The reaction Mo(MeCp)(CO)2(NO) → O* + C8H7MoNO2* (Mo(MeCp)(CO)2(NO) = dicarbonyl(methylcyclopentadienyl)(nitrosyl)molybdenum) at a full inhibitor layer of acetylacetone (enol) (bound by Hacac → C5H7O2* + ½ H2; 2.7 per nm²) on bare W(110) (1.48 nm² cell, gas at 10 Pa) was studied in transition-state theory on r2SCAN+rVV10 (remark: not checked against measurements; a spectator ligand has slipped on or left its metal; from a constrained structure, not a true saddle; the top may be a constrained point on the way into the layer; with estimated vibrations), where its decadic logarithm of the reverse reaction rate constant, k in s⁻¹, at 250 °C equals -5.6.

H–N bond scission in NH* to give H* and N* on Si-terminated hexagonal MoSi2(10-11) was studied in optB88-vdW//rev-vdW-DF2 (remark: not checked against measurements), where its ΔE_rxn (species adsorbed separately) equals 0.51 eV.